First-principles data

| Compound | Case | Theory | Remark | Result |
|---|---|---|---|---|
| (101)-oriented α-cristobalite SiO2 with 4.9 single surface silanol groups per square nanometer | etch step (*O)3Si(CF3) + HCl(g) → (*O)3SiCl + CHF3(g) (HCl replacing CF3), 1.63 nm² surface cell | transition-state theory on rev-vdW-DF2//r²SCAN+rVV10 | r2SCAN+rVV10 missed its lab check on barriers | log₁₀ of the barrier-crossing rate (s⁻¹ per free site) from the gas phase at 25 °C and 1 Torr -35.3; log₁₀ of the barrier-crossing rate (s⁻¹ per free site) from the gas phase at 250 °C and 1 Torr -18.8; log₁₀ of the barrier-crossing rate (s⁻¹ per free site) from the gas phase at 600 °C and 1 Torr -10.0; log₁₀[k(25 °C)/s⁻¹] for reaction from the adsorbed complex -29.3; log₁₀[k(250 °C)/s⁻¹] for reaction from the adsorbed complex -11.4 |
| Si(110) surface with each topmost Si atom bonded to one H atom | etch step (*Si)(*SiH)2SiH + NH3(g) → (*SiH)2SiH(NH2) + *SiH (NH3 breaking the Si-Si back bond), 1.25 nm² surface cell | transition-state theory on HSE06-D3(BJ)//r²SCAN+rVV10 with a CCSD(T) cluster correction | r2SCAN+rVV10 missed its lab check on barriers | log₁₀ of the barrier-crossing rate (s⁻¹ per free site) from the gas phase at 25 °C and 1 Torr -17.3; log₁₀ of the barrier-crossing rate (s⁻¹ per free site) from the gas phase at 250 °C and 1 Torr -8.9; log₁₀ of the barrier-crossing rate (s⁻¹ per free site) from the gas phase at 600 °C and 1 Torr -4.3; log₁₀[k(25 °C)/s⁻¹] for reaction from the adsorbed complex -11.6 |